Crystal  Space group  Case  Method  Calculated difference between the minimum direct gap and the fundamental band gap of the freestanding monolayer [eV]  Single-layer E_vac − E_VBM (E_vac − E_F for a metal) [eV]  Vacuum level difference across the freestanding monolayer [eV]  Calculated bandgap difference ΔE_g (isolated layer minus bulk crystal) [eV]  net sheet magnetisation of a free-standing layer [μB per nm²]
Cd(NH3)I2  Cm  -  optB86b-vdW  0.02  5.38  2.82  0.05  0
Bi₃Sb  Pnma  orbitals: Bi Sb  r2SCAN+D4  0.02  3.95  0.00  0.09  0
CsRbO  R-3m  -  vdW-DF3-opt2  0.36  2.06  0.36  -0.69  0
ScSI  P3m1  -  DFT-PBE  0.10  6.16  0.87  0.09  0
La₂GeBr₂  R-3m  -  vdW-DF-cx  0.02  4.81  0.00  0.03  0
Rb₂O  R-3m  -  vdW-DF3-opt2  0.31  1.91  0.00  -0.47  0
Mg2(BH4)F3  R-3  orbitals: B F H Mg  r2SCAN+rVV10  0.00  9.59  0.00  0.38  0
AgP₃Se₆  R3  -  r2SCAN+rVV10  0.11  5.62  0.00  0.35  0
AlOCl  Pmmn  -  optB86b-vdW  0.27  7.97  0.00  0.08  0
LaHCl₂  P6₃/mmc  -  rev-vdW-DF2  0.16  7.71  0.00  0.09  0
ZrIBr  R-3m  -  r2SCAN+rVV10  0.60  3.76  0.42  0.64  0
CdI2-type VI2  P-3m1  -  r2SCAN+rVV10  0.00  5.27  0.00  0.11  0
HfSiTe₄  Cmc2₁  -  r2SCAN+rVV10  0.00  4.93  0.00  0.49  0
CdInS₂Cl  P3m1  -  rev-vdW-DF2  0.00  6.55  1.48  0.03  0
orthorhombic GeS  -  -  rev-vdW-DF2  0.27  5.44  0.00  1.67  0
RbKO  R-3m  -  rev-vdW-DF2  0.25  1.90  0.00  -0.42  0
MgSeO₃  R-3  -  vdW-DF3-opt2  0.00  6.05  0.00  0.80  0
W2TeSeS2  Pm  -  r2SCAN+D4  0.12  5.39  1.19  0.63  0
YCl₂F  P6₃/mmc  -  rev-vdW-DF2  0.06  8.50  0.00  0.50  0
α-Bi₂Te₃  -  -  r2SCAN+rVV10  0.20  5.63  0.00  0.61  0
NbHSe₂  P6₃/mmc  -  vdW-DF-cx  0.40  6.13  0.00  0.85  0
IrSeBr  C2/m  -  r2SCAN+D4  0.00  5.49  0.00  0.43  0
ZrTiSe4S2  Pm  -  vdW-DF-cx  0.17  5.36  0.17  0.03  0